{"formula": "clean W(110)", "case": "reaction HfCp2Cl2 → C10H9Cl2Hf* + H* (by C-H scission; HfCp2Cl2 = dichlorobis(cyclopentadienyl)hafnium) at a full inhibitor layer of aniline (bound by aniline → C6H6N* + ½ H2; 2.0 per nm²), 1.48 nm² surface unit cell, gas-phase pressure of 10 Pa", "xc": "transition-state theory on optB88-vdW//r2SCAN+rVV10", "remark": "not checked against measurements; assumes that the H is carried off; with estimated vibrations", "log10 of the site-normalised net rate (s⁻¹) at 150 °C, parallel reactions not considered": 3.5, "log10 of the site-normalised net rate (s⁻¹) at 250 °C, parallel reactions not considered": 2.6, "log10 of the site-normalised net rate (s⁻¹) at 350 °C, parallel reactions not considered": 1.9}
{"formula": "zinc blende Ge₀.₅Si₀.₅", "sg": "F4̄3m, cubic", "case": "W substituting for Si, ordered supercell, q = 0, 2 unpaired spins, defect density 1e20 cm⁻³", "xc": "PBEsol (partly with r2SCAN force constants) + T-matrix and Boltzmann transport", "remark": "the same calculation in r2SCAN missed its lab check; leaves out scattering by the defect's spin or reorientation; from a small supercell, whose images affect the defect strongly; the real, disordered material conducts heat much less well", "phonon thermal conductivity at 200 K [W m-1 K-1]": 44.8, "phonon thermal conductivity at 400 K [W m-1 K-1]": 26.9, "phonon thermal conductivity at 600 K [W m-1 K-1]": 20.2}
{"formula": "gaseous ZrClBr", "case": "name: bromochlorozirconium", "xc": "ωB97X-D3(BJ)", "harmonic frequency 1 of 3 (lowest to highest) [cm⁻¹]": 42, "harmonic frequency 2 of 3 (lowest to highest) [cm⁻¹]": 270, "harmonic frequency 3 of 3 (lowest to highest) [cm⁻¹]": 397}
{"formula": "gaseous ZnEt(NEtMe)⁺", "case": "doublet, cation of: ethyl(ethylmethylamido)zinc", "xc": "ωB97X-D3(BJ)", "zero-point vibrational energy (ZPVE) [eV]": 4.744}
{"formula": "SiH₃ adsorbate on a clean RuAl(110) substrate", "case": "not dissociated, surface concentration 1.00E14 cm-2", "xc": "RPBE", "remark": "the same calculation in r2SCAN+rVV10 missed its lab check; partly dissociated, with a bond stretched by over 18%; at best metastable, as a reacted form is lower in r2SCAN+rVV10", "adsorption energy E_ads (negative = exothermic) [eV]": -2.36}
{"formula": "Ga1 In1 O4 Zn1", "sg": "P2/m, monoclinic", "case": "complex formed by Si substituting for Ga and an In-site vacancy, Ga and Zn ordered in rows, charge -1, spin 1/2, on the In site with 6 O at a mean 2.19 Å, about C1 symmetry, nucleus: Ga with 5 O at 1.87 to 2.15 Å, 4.79 Å from the atom with the most spin", "xc": "HSE06", "N↑ − N↓ in the atom's Voronoi cell [electrons]": 0.000}
{"formula": "clean Cu(111)", "case": "reaction Ru(tmm)(CO)3 → Ru(tmm)(CO)2* + CO* (Ru(tmm)(CO)3 = tricarbonyl(trimethylenemethane)ruthenium) at a full inhibitor layer of butanethiol (bound by BuSH → C4H9S* + ½ H2; 6.1 per nm²), less one molecule per cell,, surface cell area 1.48 nm²", "xc": "r2SCAN+rVV10", "remark": "not checked against measurements; the inhibitors move aside, over an unknown barrier", "energy of the adsorbed products relative to the separated reactants [eV]": 1.97}
{"formula": "dried non-crystalline SiO₂ with strained, surface-exposed Si and free OH at an areal density of 1.4 nm⁻²", "case": "C atom (bonded to 3 H and C) of intact adsorbed butanal, areal coverage of 0.69 per square nanometer", "xc": "r2SCAN+rVV10", "remark": "one small patch, and a learned potential made the glass; the surface is metastable, as it has a lower form; at best metastable, as a reacted form is lower", "internuclear distance of the carbon-hydrogen bond [Å]": 1.09, "bond length d(C-C) [Å]": 1.52, "height above the topmost non-hydrogen atom of the adsorbate-free surface [Å]": 1.6}
{"formula": "gas-phase electron-impact dissociative ionization VO(OH)₂ + e⁻ → O⁺ + V(OH)₂ + 2e⁻", "xc": "B2GP-PLYP-D3(BJ)//ωB97X-D3(BJ)", "remark": "not checked against measurements", "thermodynamic threshold (T = 0 K) [eV]": 19.91}
{"formula": "niobium solute at the Σ3[11̄0](111) symmetrical tilt grain boundary in body-centered cubic molybdenum", "case": "solute coverage of one atom per 0.69 nm²", "xc": "PBEsol", "remark": "the same calculation in r2SCAN missed its lab check", "E_seg at the most favorable segregation site, relative to a substitutional site in bulk Mo (negative if bound) [eV]": -0.06}
{"formula": "non-crystalline Al₂O₃ with 7.2 surface OH groups per square nanometer", "case": "tetrakis(dimethylamido)hafnium adsorbed on a full inhibitor layer of butylphosphonic acid (bound by BuPO3H2 + OH* → PC4H10O3* + H2O; 5.4 per nm²), less one molecule per cell,, surface cell area 1.11 nm²", "xc": "transition-state theory on rev-vdW-DF2//r2SCAN+rVV10", "remark": "not checked against measurements; one patch of a glass that a learned potential made; the reference layer relaxed to a lower form; the slab has a lower form; with estimated vibrations", "activation energy for molecular desorption from the Arrhenius equation at 250 °C [eV]": 0.67, "log10 of the molecular desorption rate constant in s⁻¹ at 150 °C": 11.0, "log10 of the molecular desorption rate constant in s⁻¹ at 250 °C": 12.6}
{"formula": "reaction Ir(acac)3* + O* → Ir(acac)2* + CH3C(O)2CHC(CH3)O* on Ir(111) precovered with 5.0 O per nm²", "case": "1.61 nm² cell, acac: acetylacetonate", "xc": "optB88-vdW//rev-vdW-DF2", "remark": "the same calculation in rev-vdW-DF2 missed its lab check on clean surfaces' barriers; the barrier may be too low, as DFT didn't follow the whole path; the path may rise further; only an estimate, as no saddle converged", "transition-state energy relative to the separately adsorbed reactants [eV]": 2.55}
{"formula": "Ni4 Sc3 Si4", "sg": "Immm, orthorhombic", "case": "structure optimized with r2SCAN, axes chosen so that c > b > a", "xc": "HSE06", "ballistic conductance per unit area across the (001) plane [×10¹⁵ S/m²]": 0.259, "ballistic conductance per unit area across the (100) plane [×10¹⁵ S/m²]": 0.343, "ballistic conductance per unit area across the (010) plane [×10¹⁵ S/m²]": 0.221, "ballistic conductance per unit area across the (110) plane [×10¹⁵ S/m²]": 0.319, "ballistic conductance per unit area across the (101) plane [×10¹⁵ S/m²]": 0.335, "ballistic conductance per unit area across the (011) plane [×10¹⁵ S/m²]": 0.230}
{"formula": "monoclinic HfO₂", "sg": "P2₁/c, monoclinic", "case": "Ir interstitial defect, M_tot = 1 μ_B at q = +4, M_tot = 0 μ_B at q = +3", "xc": "HSE06", "remark": "an unsure charge correction; the host also self-traps holes; such barriers missed their lab check, and real ones can be far lower", "ΔE_b for hole capture, q = +3 (classical, from potential energy curves along the configuration coordinate) [eV]": 0.00, "E_b (Marcus), hole capture, q = +3 [eV]": 0.00}
{"formula": "m-ZrO₂", "case": "Zr interstitial, charge -1, spin 1/2, about C1 symmetry, nucleus: Zr with 7 O at 2.04 to 2.34 Å, 4.19 Å from the atom with the most spin", "xc": "PBEsol on HSE06 geometries", "remark": "hardly checked against measurements for such a metal; much of the isotropic part may be the PAW potential's error; the isotropic part is numerically unsure by about 3 MHz; the orbital term is left out, and may be large; the isotropic part lacks core polarization", "⁹¹Zr isotropic hyperfine coupling constant [MHz]": -0.85}
{"formula": "perovskite CaTiO3 with 1 Mg for Ca in 8 formula units", "case": "stress-free, space group Pm, pseudocubic axes a ≤ b ≤ c", "xc": "PBEsol", "remark": "not checked against measurements; includes local shifts around the defects", "average Ti polar off-centering along a [Å]": 0.004, "average Ti polar off-centering along b [Å]": 0.000, "average c-axis polar displacement of titanium atoms [Å]": 0.085}